Calculated properties

formula & space group & system & theory & remark & result \\
\hline
Sb2 V1 & I4/mcm, no. 140 & on the lattice of FeSb2 & DFT-LDA & - & mean density of states in a window of roughly ±0.2 eV centred on E_F 0.829 states/eV per atom \\
Au2 La1 Zn2 & I4/mmm, no. 139 & +0.5% uniaxial strain along [001] & DFT (PBEsol) & - & mean density of states in a window of roughly ±0.2 eV centred on E_F 0.579 states/eV per atom; elastic strain energy -0.004 meV per atom; uniaxial stress σ (positive in tension) 0.147 GPa \\
Ga1 Lu1 Ni4 & F-43m, no. 216 & - & r2SCAN meta-GGA & - & mean density of states in a window of roughly ±0.2 eV centred on E_F 0.722 states/eV per atom; unscreened plasma energy averaged over polarisation directions 3.705 eV; orientation-averaged ρλ product 10.89 10⁻¹⁶ Ω m² \\
ordered Ta0.5Nb0.5Co3 & P4/mmm, no. 123 & - & r2SCAN meta-GGA & - & mean density of states in a window of roughly ±0.2 eV centred on E_F 0.706 states/eV per atom \\
Hf3 Ir1 Zr2 & R-3m, no. 166 & - & optB88-vdW & - & mean density of states in a window of roughly ±0.2 eV centred on E_F 1.019 states/eV per atom \\
Mo1 Si2 V2 & P4/mbm, no. 127 & - & optB86b-vdW & doubtful: the average over energy may be far from the value at the Fermi level itself, and can even change the other way & mean density of states in a window of roughly ±0.2 eV centred on E_F 0.867 states/eV per atom \\
LaCuNiGe2 & I-4m2 & on the lattice of LaCuAuGe2 & MVS & - & mean density of states in a window of roughly ±0.2 eV centred on E_F 0.501 states/eV per atom \\
Au1 Pd1 Sc1 Sn1 & F-43m, no. 216 & on the lattice of ScPdCuSn & r2SCAN+SOC & - & mean density of states in a window of roughly ±0.2 eV centred on E_F 0.360 states/eV per atom; avg. Fermi velocity v_F 6.512 10⁵ m/s \\